DFT results

HfCp(NMe2)3 adsorbed on Si0.5Ge0.5(100)-(2×1), with one H on each dimer atom (molecularly adsorbed at 0.82 per nm²) was studied in r2SCAN+rVV10 (remark: one random arrangement of the alloy), where its closest nonbonded contact between adsorbate Hf and surface H equals 3.37 Å, its largest Hf-C bond length change, adsorbed minus free molecule equals -0.028 Å and its largest Hf-N bond length change, adsorbed minus free molecule equals 0.017 Å.